| Crystal | Symmetry | Method | Cell volume per atom [Å³ per atom] |
|---|---|---|---|
| HfO₈PbSi₂ | I4̄m2 | DFT (PBEsol) | 11 |